Compound  System  Functional  Wall width 2ξ of a tanh profile [Å]
the 180° domain wall on (11-20) in R3c LiTaO3  the Y wall, at -3% biaxial strain across the polar axis  r²SCAN  2.8